DFT results

shorted Hf0.5Zr0.5O2-based FeCAP (Pca21 phase, (111) orientation) with Pt(111) electrodes, 6 cation planes thick, ordered alloy, fcc Pt strained to fit the film, abrupt single-domain model, polarization counted from cubic fluorite, with 1/2 N added for each outermost cation at its top interface, polarized away from the top interface, planes counted from the interface that the polarization points away from / r2SCAN+rVV10 (remark: not checked against measurements; an electrode reconstructed) / out-of-plane polar cation-anion offset in cation plane 1: 0.14 Å / out-of-plane polar cation-anion offset in cation plane 2: 0.14 Å / out-of-plane polar cation-anion offset in cation plane 3: 0.15 Å / out-of-plane polar cation-anion offset in cation plane 4: 0.15 Å / out-of-plane polar cation-anion offset in cation plane 5: 0.14 Å / out-of-plane polar cation-anion offset in cation plane 6: 0.20 Å